Simulation summary

crystal	space group	case	experimental value	functional	remark	result
ZrMnPt2	I-4m2	(100) surface, 7.8 Å film	-	vdW-DF-C09	-	magnetization M 0.92 μB/atom
Ag2 Mg2 Sn2 Sr1	R3̄m	neutral Sn self-interstitial (Snᵢ), 28-atom host supercell	-	HISS	-	DOS near E_F (about ±0.4 eV) 0.201 states/eV per atom
NiAs-type AlP	P6₃/mmc	Sb-on-P substitution (Sb_P), sublattice concentration 1/18	-	PET-MAD-S 1.6 (machine-learned potential)	-	ΔE_sub 1.42 eV
N1 Sn1 Ti2	P6₃/mmc	(112̄0) slab, 6.3 Å thick	-	HSE03	-	work function φ 3.88 eV
Ag1 S2 Y1	C2	(100) slab, 16.6 Å thick	-	PBEsol	-	surface energy per unit area 0.56 J m-2
As1 S6 Sb3	Pmc2₁	two-dimensional crystal, 1-layer slab	-	vdW-DF2	doubtful	electron affinity χ 5.09 eV
hafnon (HfSiO₄)	-	Sn-on-Hf substitution (Sn_Hf), sublattice concentration 1/6	undoped HfSiO4 (amorphous): band gap 6.0 eV	LDA	-	calculated maximum bandgap in the neighbourhood of the Fermi energy 3.208 eV; calculated electronic gap between occupied and empty levels 3.208 eV
Ca3Ga4Al2	C2/m	(010) surface, 6.6 Å film	-	PBEsol	-	surface energy per unit area 1.06 J m-2
Ni4 O8 Sr1	R3̄m	N-on-Ni substitution (N_Ni) (site 1 of 2), N doping level: 6.25%	-	r2SCAN	doubtful: the cells may differ in a second way, such as a distortion that only some of them made, so their differences needn't come from the stated change	DOS near E_F (about ±0.4 eV) 0.287 states/eV per atom; maximum local spin moment 0.915 Bohr magnetons
Co5 Ru4	I4/mmm	-	-	PBEsol	-	V/N 11.5 Å3/atom
C3 Nb4 Ta2	Cm	neutral Ta vacancy (V_Ta) (site 2 of 2), 27-atom host supercell	-	r2SCAN	-	average nearest-neighbor outward relaxation at the defect site 0.100 Å; maximum change in position of a host atom 0.106 Å
Au1 Li5 O4	C2/m	P-on-O substitution (P_O), sublattice concentration 1/16	-	r2SCAN+rVV10	-	ΔE_sub 5.42 eV
I1 Se1 Tl3	P6₃/mmc	neutral Cu in an interstitial position (Cuᵢ), 30-atom host supercell	-	r2SCAN	-	maximum change in position of a host atom 0.460 Å
Be1 Te4 Zn3	P4̄3m	Sb-on-Te substitution (Sb_Te), sublattice concentration 1/16	-	r2SCAN+SOC	doubtful: it includes the strain energy of another functional's geometry	ΔE_sub 1.55 eV
B1 Rh2 Zn1	Cmcm	(110) slab, 13.9 Å thick	-	PBEsol	-	DOS near E_F (about ±0.2 eV) 0.391 states/eV per atom
Ni6Zn2Ge	P-62m	(10-10) surface, 17.6 Å film	-	HSE06	doubtful: it includes the strain energy of another functional's geometry	surface energy per unit area 1.79 J m-2
Bi3 S2 Sb1 Te4	P1	neutral Te vacancy (V_Te) (next to 1 Bi and 2 Sb), 30-site supercell, all Δμ = 0 relative to the elemental phases	-	r2SCAN+D3(BJ)	-	defect formation enthalpy ΔH_f 1.47 eV
EuFeO3	Pnma	-	saturation moment per atom 0.008 μB (orthoferrite, in a saturating field, weak ferromagnetic moment of canted antiferromagnet)	r2SCAN	not the ground state	magnetization M 2.08 μB/atom
Al2 Cu5	R3̄m	(0001) slab, 14.3 Å thick	-	PBEsol	-	calculated VBM–CBM gap 0.00 eV
Sc2 Se1	-	thin (100)-oriented layer, with a thickness of about 7 Å	-	LDA	-	DOS near E_F (about ±0.2 eV) 1.157 states/eV per atom
Al5 Mo2 Ni1	P4/mmm	neutral Ni vacancy (V_Ni), 32-site supercell, all Δμ = 0 relative to the elemental phases	-	HSE06	doubtful: it includes the strain energy of another functional's geometry	defect formation enthalpy ΔH_f 0.20 eV
Sn2GeSi9	P1	neutral Sn interstitial, 24-atom cell, from the pure elements	-	r2SCAN	doubtful	defect formation enthalpy ΔH_f 4.15 eV
P2 Pa1	P4/nmm	neutral P vacancy (V_P) (5-fold site), 24-site supercell, μ_P at the P-rich limit	-	MACE-MPA-0 (machine-learned potential)	-	defect formation enthalpy ΔH_f 2.82 eV
Ti₂GaN MAX phase	-	Hg-on-Ga substitution (Hg_Ga), sublattice concentration 1/8	-	PBEsol	-	ΔE_sub 0.80 eV